Simulation summary

formula; space group; method; result
Pd2Cu; I4/mmm; MS2; "density of states within about 0.2 eV of the Fermi energy 1.122 states/eV per atom; Fermi velocity averaged over the Fermi surface 3.371 10⁵ m/s"
ZrCuAl2; Cmcm; PBEsol; "density of states within about 0.2 eV of the Fermi energy 0.716 states/eV per atom; shear modulus (VRH average) 56.09 GPa; Young's modulus (Voigt–Reuss–Hill average) 146.2 GPa; isotropic Poisson ratio (VRH) 0.303; isotropic aggregate V_P 6.051 km s⁻¹; aggregate shear-wave velocity V_S 3.217 km s⁻¹"
Ti₂TaMoSi₄; Pmm2; r2SCAN; mean atomic volume 15.0 A^3/atom
SrMg₂Zn₂; C2/m; WC; formation energy -0.13 eV atom⁻¹